## InN$_4$Ti$_3$ (space group No. 221)
LDA results
formation energy: -1.37 eV/atom